{"compound": "ordered Cd0.5Zn0.5S", "space_group": "P3m1, no. 156", "system": "+1% biaxial strain in the (0001) plane", "method": "Stillinger-Weber (force field)", "energy relative to the unstrained structure [meV per atom]": 2.123, "direction-averaged in-plane stress σip (positive for tension) [GPa]": 1.516}